1. hexagonal CoPd in P-6m2, (11-20) slab, 7.9 Å thick: DFT (PBEsol) surface energy 2.11 J/m^2
2. tetragonal Al$_2$AsP in P-4m2: DFT (PBEsol) (remark: doubtful: it includes the strain energy of another functional's geometry) AlP–AlAs mixing energy (F-43m endmembers as reference) 6.557 meV/atom
3. monoclinic Ti$_5$CP$_4$ in C2/m, v$_{\mathrm{Ti}}^{0}$ (site 3 of 3), simulation box of 30 atoms: DFT (PBEsol) mean radial displacement of the defect's first coordination shell (positive outward) -0.008 Å, largest atomic shift in the host crystal 0.174 Å
4. tetragonal Tl$_2$ZnGeSe$_4$ in I-42m, (100) slab, 11.9 Å thick: DFT-LDA E$_{vac}$ − E$_{VBM}$ 5.74 eV